Computed values

With SevenNet-0 (machine-learned potential), we obtain for YInN$_2$ (space group P3m1) a K$_0$ of 103 GPa. With EAM (force field), we obtain for Fe2Co3Ni3 (space group P4mm) a K$_0$ of 160 GPa. Calculations on Si9Ge3N16 (space group P1) with GFN1-xTB (tight binding) yield a K$_0$ of 166 GPa. Calculations on PbSiGe$_6$ (space group Amm2) with GFN1-xTB (tight binding) yield a K$_0$ of 58 GPa. With PET-MAD-S 1.6 (machine-learned potential), we obtain for In3Ga2P3As2 (space group Cm) a K$_0$ of 64 GPa. Calculations on Y$_4$Pt$_4$SnGe$_3$ (space group P$\bar{4}$3m) with MACE-MPA-0 (machine-learned potential) (remark: doubtful: the cell is unstable against strain in DFT) yield a K$_0$ of 60 GPa. With GFN1-xTB (tight binding), we obtain for Al$_3$GaP$_4$ (space group Pm) a K$_0$ of 63 GPa. Calculations on BaSrZr$_2$O$_6$ (space group Amm2) with MACE-MPA-0 (machine-learned potential) yield a K$_0$ of 136 GPa.